Simulation summary

Q: What does r2SCAN+SOC give for Al_Si (site 2 of 5) in Ge6Si5C (Pmm2) (1 in every 20 substituted) (remark: doubtful: it includes the strain energy of another functional's geometry)?
A: The ΔE_sub is -0.42 eV.

Q: What does r2SCAN give for Ta_V (site 2 of 2) in InV4C2Sb (P-6m2) (1 in every 16 substituted)?
A: The ΔE_sub is -0.03 eV.

Task: estimate the HSE06 result for Hf_Zr in SnZr2SiTe2 (P-4m2) (1 in every 8 substituted) (remark: doubtful: it includes the strain energy of another functional's geometry).
Answer: ΔE_sub 0.45 eV

Q: What does r2SCAN-L give for Ag substituting for Pd in La2CoPdC (P4/mmm) (1 in 6) (remark: doubtful: it includes the strain energy of another functional's geometry)?
A: The ΔE_sub is 0.88 eV.

Q: What does PET-OMat-S (machine-learned potential) give for Re_Mn in RuMnNbTi (P4mm) (1 in every 8 substituted)?
A: The ΔE_sub is -0.10 eV.

Task: estimate the PBEsol result for S_Cl (1-fold site) in diaboleite (H4Pb2CuO4Cl2) (1 in every 4 substituted).
Answer: ΔE_sub 2.25 eV

Task: estimate the HSE06 result for Cu_Zr in CdI2-type zirconium ditelluride (1 in every 9 substituted) (remark: doubtful: it includes the strain energy of another functional's geometry).
Answer: ΔE_sub 4.47 eV

Q: What does OFR2 give for P_C (3-fold site) in Cr2Y2C3 (C2/m) (1 in every 12 substituted) (remark: doubtful: it includes the strain energy of another functional's geometry)?
A: The ΔE_sub is -0.60 eV.

Task: estimate the PBEsol result for Rh_Ru in Ru2Y5O12 (C2/m) (1 in every 4 substituted).
Answer: ΔE_sub 0.85 eV

Q: What does HSE06 give for Mg_Bi in BiNi2ZrSc4 (Fmmm) (1 in every 4 substituted)?
A: The ΔE_sub is 2.23 eV.

Task: estimate the PBEsol result for Cr_Nb in InNb2 (I4/mmm) (1 in every 18 substituted).
Answer: ΔE_sub 0.61 eV

Q: What does SevenNet-0 (machine-learned potential) give for N_O (6-fold site) in BiSr2RbO5 (Immm) (1 in every 20 substituted)?
A: The ΔE_sub is 4.77 eV.

Q: What does r2SCAN+SOC give for Ge substituting for Al (next to 2 Ir and 6 Rh) in IrRh5Al6 (C2/m) (1 in 18) (remark: doubtful: it includes the strain energy of another functional's geometry)?
A: The ΔE_sub is 2.13 eV.

Q: What does r2SCAN+SOC give for As_P in a sheet of AgP2F12 (1 in every 6 substituted) (remark: doubtful: it includes the strain energy of another functional's geometry)?
A: The ΔE_sub is 3.00 eV.

Q: What does r2SCAN+D3(BJ)-ATM give for Al_Zn (site 2 of 2) in Zn2Hg2CdTe5 (P1) (1 in every 6 substituted) (remark: doubtful: the k-mesh, or the interpolation on it, may be too coarse)?
A: The ΔE_sub is 0.87 eV.

Q: What does PET-OMat-S (machine-learned potential) give for Br substituting for Pt in PtN2 (Pa-3) (1 in 8)?
A: The ΔE_sub is 5.24 eV.

Q: What does r2SCAN give for Bi_Ta in M'-type gadolinium tantalate (1 in every 4 substituted) (remark: doubtful: it includes the strain energy of another functional's geometry)?
A: The ΔE_sub is 8.20 eV.

Q: What does HSE06+D3(BJ) give for Pb substituting for In (site 1 of 4) in In4Se3S (R3m) (1 in 16) (remark: doubtful: it includes the strain energy of another functional's geometry)?
A: The ΔE_sub is 1.67 eV.

Q: What does LDA give for Sn_B (6-fold site) in α-rhombohedral boron (1 in every 48 substituted) (remark: doubtful: it includes the strain energy of another functional's geometry)?
A: The ΔE_sub is 7.10 eV.

Task: estimate the PET-OMat-S+D3(BJ) (machine-learned potential) result for Cu_Zn (site 2 of 2) in BiZn2ScO6 (R3) (1 in every 8 substituted).
Answer: ΔE_sub 2.30 eV

Task: estimate the PBEsol result for Hf_Y in Ni5YB2 (Immm) (1 in every 4 substituted).
Answer: ΔE_sub -0.03 eV

Q: What does AM05 give for Pb_Ag in CuAgAsO4 (I-4) (1 in every 4 substituted) (remark: doubtful: it includes the strain energy of another functional's geometry)?
A: The ΔE_sub is -2.05 eV.

Q: What does vdW-DF2 give for Zr_Ca in In2CuCa (Cmcm) (1 in every 8 substituted) (remark: doubtful: it includes the strain energy of another functional's geometry)?
A: The ΔE_sub is 1.71 eV.

Task: estimate the PBEsol result for F_O in ZnCa3O (R-3m) (1 in every 7 substituted).
Answer: ΔE_sub 0.56 eV